Simulation summary

* PbTiO₃ perovskite, (001) film at +1% biaxial strain, space group Amm2, pseudocubic axes a ≤ b: DFT-LDA (remark: not checked against measurements; the cell is polar, so this may be a frozen ferroelectric's response) ionic polarization calculated from formal charges 45.2 μC/cm²
* a (110) superlattice of rutile TiO2 and ZrO2, 1 and 1 cation planes in turn, stress-free, space group Pc, the ideal rutile cell's axes a ≤ b: DFT (PBEsol) (remark: not checked against measurements; the cell is polar, so this may be a frozen ferroelectric's response; undoped rutile TiO2 comes out much too soft) ionic polarization calculated from formal charges 19.1 μC/cm²